Ni(PF₃)(ads) → Ni(ads) + PF₃(ads) on NiSi(111) with mixed Ni/Si termination | harmonic transition-state theory on RPBE//rev-vdW-DF2 | log10 of the forward rate constant in s⁻¹ (200 °C) 1.5 | log10 of the forward rate constant in s⁻¹ (300 °C) 3.4 | log10 of the forward rate constant in s⁻¹ (400 °C) 4.8 | log10 of the backward rate constant in s⁻¹ (300 °C, per site at unit coverages) 11.0
the reaction HCHO* → HCO* + H* on Mo/N-terminated β-Mo2N(001) | harmonic transition-state theory on rev-vdW-DF2 (remark: this method missed its lab check on barriers) | log10 of the forward rate constant in s⁻¹ (200 °C) 9.8 | log10 of the forward rate constant in s⁻¹ (300 °C) 10.4 | log10 of the forward rate constant in s⁻¹ (400 °C) 10.8 | log10 of the backward rate constant in s⁻¹ (300 °C, per site at unit coverages) 8.0 | log10 of the reaction probability per collision from the gas (300 °C) 0.0
reaction IrO(Cp)* → Ir(Cp)* + O* on Ir(111) | harmonic transition-state theory on rev-vdW-DF2 (remark: this method missed its lab check on barriers; the barrier may be far too high, as the path may not begin at the reactant's lowest pose) | log10 of the forward rate constant in s⁻¹ (200 °C) 7.4 | log10 of the forward rate constant in s⁻¹ (300 °C) 8.6 | log10 of the forward rate constant in s⁻¹ (400 °C) 9.5 | log10 of the backward rate constant in s⁻¹ (300 °C, per site at unit coverages) 5.9
reaction Rh(CH2CHCHCH2)(Cp)* → Rh(Cp)* + CH2CHCHCH2* on Rh(211) | harmonic transition-state theory on r2SCAN+rVV10//rev-vdW-DF2 (remark: the same calculation in rev-vdW-DF2 missed its lab check on barriers; DFT didn't follow the whole path; the slab's lower magnetic state isn't used) | log10 of the forward rate constant in s⁻¹ (200 °C) 12.4 | log10 of the forward rate constant in s⁻¹ (300 °C) 12.5 | log10 of the forward rate constant in s⁻¹ (400 °C) 12.6 | log10 of the backward rate constant in s⁻¹ (300 °C, per site at unit coverages) 0.0 | log10 of the reaction probability per collision from the gas (300 °C) 0.0